According to DFT-r2SCAN, LaAg4 (space group I4/mmm) (remark: metallic, and in good metals electrons carry most of the heat) has a bulk over shear modulus of 4.95, a longitudinal sound speed of 3.36 km/s, a transverse sound speed of 1.34 km/s, a mean sound speed of 1.52 km/s, a Debye temperature of 161 K and a minimum lattice thermal conductivity of 0.43 W/(m K).